Simulation summary

Crystal	Space group	Case	Method	Remark	Phonon thermal conductivity at 300 K and a defect density of 1 × 10¹⁷ cm⁻³ [W/m·K]	Phonon heat conductivity for 1 × 10¹⁸ defects per cubic centimetre at 300 K [W/m·K]	Lattice thermal conductivity κl (300 K, 1e19 defects/cm³) [W/m·K]	300 K lattice thermal conductivity at a defect density of 1E20 cm-3 [W/m·K]	κL at 300 K with 1 × 10²¹ defects/cm³ [W/m·K]
3C-SiC	F-43m	interstitial O, neutral	r²SCAN + T-matrix and Boltzmann transport	this method missed its lab check; rough, as an atom is too loosely held to be harmonic	504	497	439	260	88.6